CsInCl2 [R-3m, No. 166] by HSE06 hybrid DFT -> theoretical E_gap 3.58 eV
CoRh2In [Fm-3m, No. 225] by GGA-PBEsol -> theoretical E_gap 0.00 eV
In6GaNAs6 [R3m, No. 160] by r2SCAN meta-GGA -> theoretical E_gap 0.00 eV
In2GaNAs2 [I-4m2, No. 119] by LDA+SOC -> theoretical E_gap 0.00 eV
Sc2AlN3 [I4/mmm, No. 139], under 4.5 GPa pressure by PBE0 -> theoretical E_gap 1.99 eV
AlB2-type MnB2 [P6/mmm, No. 191] by DFT-LDA -> theoretical E_gap 0.00 eV; vs lab value: band gap 0 eV (a metal, no gap)
ordered Mg0.5Cd0.5O [R-3m, No. 166] by revM06 -> theoretical E_gap 4.93 eV
Sn6S2Se3Te [P2/m, No. 10], lattice fixed to that of Pb6S2Se3Te by HSE06 hybrid DFT -> theoretical E_gap 0.00 eV
PtIrCu2 [Fm-3m, No. 225], lattice fixed to that of PtAgCu2 by DFT-LDA -> theoretical E_gap 0.00 eV
BeZn7S5Se3 [P3m1, No. 156] by GGA-PBEsol -> theoretical E_gap 1.61 eV
CsInS2 [C2/c, No. 15], lattice fixed to that of CsGaS2 by r2SCAN meta-GGA -> theoretical E_gap 3.09 eV
LiLuS2 [I4_1/amd, No. 141] by DD-r2SCANH -> theoretical E_gap 3.47 eV
Zn7SeTe6 [R3m] by rVV10 -> theoretical E_gap 0.55 eV
TlGaSSe [C2/m, No. 12], [100] axis strained uniaxially by -3% by SCAN+rVV10 -> theoretical E_gap 0.50 eV
FeCu2Ga4 [I4/mmm, No. 139] by HSE06 hybrid DFT -> theoretical E_gap 0.00 eV
Cs2SnClBr5 [I4mm], on the lattice of Cs2GeClBr5 by HSE06 hybrid DFT -> theoretical E_gap 2.71 eV